Formula, Space group, Case, Functional, Remark, Surface formation energy [J/m^2]
Au6Ca2Si3, P-62m, (10-11) slab, r²SCAN, -, 1.0
SnGaAu, P-6m2, (0001) slab, r²SCAN, perhaps lowered by a distortion, 0.4
HgNdCsTe3, Cmcm, (130) slab, r2SCAN+rVV10, -, 0.3
AgCuCdSiTe4, I-4, (110) surface, r²SCAN, -, 0.4
Ti4Bi4SrO15, Cmcm, (511) slab, r²SCAN, perhaps lowered by a distortion, 0.9
SnCaSr, Pnma, (201) slab, r²SCAN, -, 0.7
MgTa2O6, Pbcn, (311) surface, r²SCAN, -, 1.2
Cu2GeSeS2, Imm2, (010) slab, r²SCAN, -, 0.4